Formula	Theory	Remark	Result
amorphous As39S61	r2SCAN+rVV10	a learned potential made the glass	gravimetric density 3.074 g/cm^3; Young modulus 13.949 GPa; average coordination number Z 2.387; avg. bond length 2.279 Å; formation energy per atom (E_form) -0.068 eV per atom
amorphous Si0.44Ta0.32Zr0.24O2.16	r2SCAN+rVV10	a learned potential made the glass	specific mass 4.69 g/cm^3
amorphous Ti0.61Si0.39O2	r2SCAN+rVV10	a learned potential made the glass	specific mass 3.10 g/cm^3
amorphous As0.19Te0.08S0.73	r2SCAN+rVV10	a learned potential made the glass	gravimetric density 2.900 g/cm^3; Young modulus 13.189 GPa; average coordination number Z 2.220; avg. bond length 2.244 Å; formation energy per atom (E_form) 0.031 eV per atom